Calculated properties

We ran r2SCAN on Cr substituting for Si at the C core of a 90° Shockley partial in silicon carbide (space group #216) (Burgers vector 1/6⟨112⟩, line along ⟨110⟩, glide plane (111), core structure: glide set, with the double-period reconstruction, one defect per 12.3 Å of line) and found that its nearest-neighbour distance of Cr in the bulk, charge state 0 is 1.95 Å, its net charge on the chromium atom from Löwdin population analysis, for the bulk defect with total charge 0 is 1.10 e, its Hirshfeld magnetic moment of Cr in the bulk in charge state 0 is 1.93 Bohr magnetons and its relaxation volume Ω_rel in the bulk for charge state 0 is 2.9 Å3.